First-principles data

Task: estimate the r²SCAN+SOC result for a (11-20)-oriented PTaC2 surface (R3m, no. 160) (thickness t = 15.2 Å) (remark: doubtful: it includes the strain energy of another functional's geometry).
Answer: surface energy per unit area 0.73 J m-2

Task: estimate the PBE+D3 result for a neutral Te vacancy (site 4 of 9) in Bi4InSbTe9 (P1) (30-atom cell, from the pure elements) (remark: doubtful: it includes the strain energy of another functional's geometry).
Answer: ΔEf 1.36 eV

In the lab, bulk TiO2 (rutile, P42/mnm) shows a smallest direct gap of 3.2 eV.
Task: estimate the r2SCAN meta-GGA result for the (110) surface of rutile TiO2 (P42/mnm) (9.7 Å film).
Answer: theoretical direct band gap 1.746 eV

Q: What does GGA-PBE give for a neutral Ta vacancy in TaTi3N4 (P-3m1) (32-atom cell)?
A: The N(E) within ~0.4 eV of EF is 0.595 states/eV per atom.

Q: What does PBE+D3 give for a sheet of GeS?
A: The ionisation energy is 5.11 eV.

Q: What does GGA-PBEsol give for SrPbSiGeO6 (Pmmm)?
A: The mean atomic volume is 10.6 Å³/atom.

Q: What does HSE06@PBE give for a (100)-oriented ordered Zr0.5Hf0.5O2 surface (I-4m2, no. 119) (thickness t = 4.0 Å)?
A: The theoretical direct band gap is 6.559 eV.

Task: estimate the GGA-PBE result for the Te(As) defect (next to 4 B) in GaBAs2 (P3m1, no. 156) (6.25% Te doping).
Answer: a-axis lattice constant 3.759 Å, c 12.50 Å, mean distance between the dopant and its 4 nearest neighbours 2.406 Å and lattice volume change on a per-atom basis 2.063 %

Q: What does r²SCAN+D4 give for the Zn(Ga) defect in Ag3Ga (Pm-3m, no. 221) (1 in every 8 substituted) (remark: doubtful)?
A: The N(E) within ~0.4 eV of EF is 0.324 states/eV per atom.

Task: estimate the optB86b-vdW result for tetragonal tin monophosphide.
Answer: theoretical band gap 0.00 eV

Task: estimate the PBE+U result for the F(O) defect (6-fold site) in BaFe2PbO6 (P4/mmm, no. 123) (8.33% F doping).
Answer: N(E) within ~0.4 eV of EF 0.205 states/eV per atom, spin polarization near EF 58.02 %, net μ_spin per cell 17.03 μB and maximum atom-resolved spin moment 3.863 μB

Q: What does GGA-PBE give for a (11-20)-oriented CaZrBi2 surface (R-3m, no. 166) (thickness t = 8.6 Å)?
A: The ionisation energy is 3.85 eV.

Experiment gives bulk Bi (R-3m) a smallest direct gap of 0.01 eV (semimetal, gap at L point, approximate).
Task: estimate the r²SCAN+rVV10 result for a (11-20)-oriented α-bismuth surface (thickness t = 11.4 Å).
Answer: theoretical band gap 0.00 eV

Q: What does GGA-PBEsol give for HfSi2N4 (Pm, no. 6)?
A: The mean interatomic distance between hafnium and its 4 nearest neighbouring atoms is 2.007 Å.

Task: estimate the rev-vdW-DF2 result for the Va(Te)^0 defect (site 6 of 7) in GeBiSb3Te7 (P3m1, no. 156) (36 atoms per supercell, pure elements as reference) (remark: doubtful).
Answer: ΔEf 1.91 eV

Q: What does rev-vdW-DF2 give for BiSb3Se2Te4 (Pm, no. 6) (remark: doubtful: the gap is so narrow that the bands may be inverted)?
A: The conduction-band effective mass is 0.12 m₀.

Task: estimate the DFT-LDA result for a (010)-oriented surface of titanium orthosilicate (TiSiO4) (Cmmm, no. 65) (thickness t = 9.4 Å).
Answer: surface energy per unit area 1.51 J m-2

Q: What does GGA-PBEsol give for Mg3H2Cl4 (I4/mmm, no. 139)?
A: The mean atomic volume is 21.5 Å³/atom.

Q: What does GGA-PBEsol give for a (010)-oriented SnGeSeTe surface (R3m, no. 160) (thickness t = 8.4 Å)?
A: The theoretical band gap is 0.56 eV.

Task: estimate the GGA-PBEsol result for Ti2AlN MAX phase.
Answer: N(E) within ~0.2 eV of EF 0.461 states/eV per atom

Task: estimate the r2SCAN meta-GGA result for the Ni(Al) defect in VMn2Al (Fm-3m, no. 225) (25% Ni doping) (remark: doubtful).
Answer: a-axis lattice constant 6.025 Å, mean distance between the dopant and its 8 nearest neighbours 2.573 Å and lattice volume change on a per-atom basis -1.659 %

Task: estimate the SevenNet-0 (machine-learned potential) result for InGaAl2O6 (Cm, no. 8).
Answer: mean atomic volume 11.2 Å³/atom

Task: estimate the r²SCAN0 result for zinc tungstate (ZnWO4) (C2/c, no. 15).
Answer: theoretical band gap 5.59 eV

Q: What does RPBE give for a (311)-oriented CaF2-type cobalt disilicide surface (thickness t = 9.6 Å) (remark: doubtful: it includes the strain energy of another functional's geometry)?
A: The surface energy per unit area is 1.88 J m-2.